First-principles data

low-density a-InGaZnO₄ (ρ = 5.53 g/cm³), O atom (bonded to 3 In and 1 Zn; 3.47 Å from the defect) at interstitial H (charge -1; as a hydroxyl; nearest metals Zn at 2.4 Å, Zn at 2.6 Å, In at 2.8 Å, Zn at 3.2 Å and In at 3.3 Å) by r2SCAN meta-GGA (remark: not checked against measurements; a learned potential made the glass; metals trap two of the electrons, and in HSE06 such forms are almost never as stable as charge +1; without the cell's charged background, about 0.2 eV higher per unit of positive charge; with the core hole its sign may differ) → initial-state contribution to the O 1s binding energy shift from the average over O atoms in the defect-free film -0.05 eV, ΔEB(O 1s, initial state) with respect to the same site in the defect-free cell -0.14 eV